DFT results

RuRhIn2 intermetallic (space group Fm-3m, cubic)
functional: r²SCAN
absorption of a small sphere in water (400 to 700 nm): 17 μm²/μm³
absorption of a small sphere in water (700 to 1350 nm): 8.1 μm²/μm³

BaScZn2 intermetallic (space group P4/mmm, tetragonal)
functional: r²SCAN
absorption of a small sphere in water (400 to 700 nm): 23 μm²/μm³
absorption of a small sphere in water (700 to 1350 nm): 7.3 μm²/μm³

Fe4Ni2GeSi (space group P-4m2, tetragonal)
functional: r²SCAN
absorption of a small sphere in water (400 to 700 nm): 16 μm²/μm³
absorption of a small sphere in water (700 to 1350 nm): 7.0 μm²/μm³

Y3Ag2Al7 intermetallic (space group R-3m, rhombohedral)
functional: r²SCAN
absorption of a small sphere in water (400 to 700 nm): 11 μm²/μm³
absorption of a small sphere in water (700 to 1350 nm): 4.1 μm²/μm³

HfZr2 (space group Cmcm)
functional: r²SCAN
absorption of a small sphere in water (400 to 700 nm): 11 μm²/μm³
absorption of a small sphere in water (700 to 1350 nm): 3.8 μm²/μm³

La3Pt8Ge (space group R3m)
functional: r²SCAN
absorption of a small sphere in water (400 to 700 nm): 13 μm²/μm³
absorption of a small sphere in water (700 to 1350 nm): 5.6 μm²/μm³

Zr2CrNiIr2Al2 (space group P-4m2, tetragonal)
functional: r²SCAN
absorption of a small sphere in water (400 to 700 nm): 9.8 μm²/μm³
absorption of a small sphere in water (700 to 1350 nm): 3.9 μm²/μm³

MnPd4Ag3 intermetallic (space group I4/mmm, tetragonal)
functional: r²SCAN
absorption of a small sphere in water (400 to 700 nm): 18 μm²/μm³
absorption of a small sphere in water (700 to 1350 nm): 6.2 μm²/μm³

Tb3Al (space group Pm-3m)
functional: r²SCAN
absorption of a small sphere in water (400 to 700 nm): 21 μm²/μm³
absorption of a small sphere in water (700 to 1350 nm): 3.5 μm²/μm³

Sc2PtGa intermetallic (space group P2_1/m, monoclinic)
functional: r²SCAN
absorption of a small sphere in water (400 to 700 nm): 19 μm²/μm³
absorption of a small sphere in water (700 to 1350 nm): 4.5 μm²/μm³

Mg2In8Bi (space group P4/mmm)
functional: r²SCAN
absorption of a small sphere in water (400 to 700 nm): 5.4 μm²/μm³
absorption of a small sphere in water (700 to 1350 nm): 1.4 μm²/μm³

TmTiGe (thulium titanium germanide) (space group P4/nmm, tetragonal)
functional: r²SCAN
absorption of a small sphere in water (400 to 700 nm): 13 μm²/μm³
absorption of a small sphere in water (700 to 1350 nm): 5.6 μm²/μm³

La3CoIn intermetallic (space group Pm-3m, cubic)
functional: r²SCAN
absorption of a small sphere in water (400 to 700 nm): 18 μm²/μm³
absorption of a small sphere in water (700 to 1350 nm): 6.3 μm²/μm³

CoRh3 intermetallic (space group P6_3/mmc, hexagonal)
functional: r²SCAN
absorption of a small sphere in water (400 to 700 nm): 8.0 μm²/μm³
absorption of a small sphere in water (700 to 1350 nm): 2.3 μm²/μm³

CoPd2Al3 (space group P4/mmm)
functional: r²SCAN
absorption of a small sphere in water (400 to 700 nm): 26 μm²/μm³
absorption of a small sphere in water (700 to 1350 nm): 4.9 μm²/μm³

SrCu7Zn5 intermetallic (space group Imm2, orthorhombic)
functional: r²SCAN
absorption of a small sphere in water (400 to 700 nm): 21 μm²/μm³
absorption of a small sphere in water (700 to 1350 nm): 2.4 μm²/μm³

IrPtIn2 (space group P4/mmm)
functional: r²SCAN
absorption of a small sphere in water (400 to 700 nm): 17 μm²/μm³
absorption of a small sphere in water (700 to 1350 nm): 6.8 μm²/μm³

FeRh3Ga2 intermetallic (space group P-3m1, trigonal)
functional: r²SCAN
absorption of a small sphere in water (400 to 700 nm): 10 μm²/μm³
absorption of a small sphere in water (700 to 1350 nm): 5.5 μm²/μm³

Sr2RhGa2 intermetallic (space group C2/m, monoclinic)
functional: r²SCAN
absorption of a small sphere in water (400 to 700 nm): 26 μm²/μm³
absorption of a small sphere in water (700 to 1350 nm): 6.1 μm²/μm³

Ba2SrGa2 intermetallic (space group Immm, orthorhombic)
functional: r²SCAN
absorption of a small sphere in water (400 to 700 nm): 23 μm²/μm³
absorption of a small sphere in water (700 to 1350 nm): 5.4 μm²/μm³

ScTaFe4 intermetallic (space group F-43m, cubic)
functional: r²SCAN
absorption of a small sphere in water (400 to 700 nm): 12 μm²/μm³
absorption of a small sphere in water (700 to 1350 nm): 3.5 μm²/μm³

La4P3Te (space group P6_3/mmc, hexagonal)
functional: r²SCAN+rVV10
absorption of a small sphere in water (400 to 700 nm): 9.5 μm²/μm³
absorption of a small sphere in water (700 to 1350 nm): 7.7 μm²/μm³

NbNiRu2 (space group P4/mmm)
functional: r²SCAN
absorption of a small sphere in water (400 to 700 nm): 7.1 μm²/μm³
absorption of a small sphere in water (700 to 1350 nm): 3.1 μm²/μm³

Ti5Ru4Au (space group P4/mmm)
functional: r²SCAN
absorption of a small sphere in water (400 to 700 nm): 7.9 μm²/μm³
absorption of a small sphere in water (700 to 1350 nm): 4.1 μm²/μm³

Sc4HfSb5 (scandium hafnium antimonide) (space group Immm, orthorhombic)
functional: r²SCAN+rVV10
absorption of a small sphere in water (400 to 700 nm): 12 μm²/μm³
absorption of a small sphere in water (700 to 1350 nm): 5.8 μm²/μm³

Ba6Zn5In intermetallic (space group Cmmm, orthorhombic)
functional: r²SCAN
absorption of a small sphere in water (400 to 700 nm): 36 μm²/μm³
absorption of a small sphere in water (700 to 1350 nm): 7.7 μm²/μm³

CaLaMg2Au4 intermetallic (space group P4/mmm, tetragonal)
functional: r²SCAN
absorption of a small sphere in water (400 to 700 nm): 37 μm²/μm³
absorption of a small sphere in water (700 to 1350 nm): 3.1 μm²/μm³

CaY3Mg8 intermetallic (space group P3m1, trigonal)
functional: r²SCAN
absorption of a small sphere in water (400 to 700 nm): 26 μm²/μm³
absorption of a small sphere in water (700 to 1350 nm): 4.3 μm²/μm³

HfZrSbAs (space group P-3m1, trigonal)
functional: r²SCAN
absorption of a small sphere in water (400 to 700 nm): 13 μm²/μm³
absorption of a small sphere in water (700 to 1350 nm): 5.9 μm²/μm³

Ca2Ag3Ga (space group Cm)
functional: r²SCAN
absorption of a small sphere in water (400 to 700 nm): 27 μm²/μm³
absorption of a small sphere in water (700 to 1350 nm): 5.3 μm²/μm³

Y8GeP3Te3 (space group R-3m, rhombohedral)
functional: r²SCAN+rVV10
absorption of a small sphere in water (400 to 700 nm): 12 μm²/μm³
absorption of a small sphere in water (700 to 1350 nm): 12 μm²/μm³

BaMgIr intermetallic (space group P4/nmm, tetragonal)
functional: r²SCAN
absorption of a small sphere in water (400 to 700 nm): 17 μm²/μm³
absorption of a small sphere in water (700 to 1350 nm): 6.5 μm²/μm³